* Li<sub>3</sub>MoO<sub>3</sub>F<sub>3</sub> (space group R3): RPA@r2SCAN ΔE<sub>f</sub> -2.61 eV atom⁻¹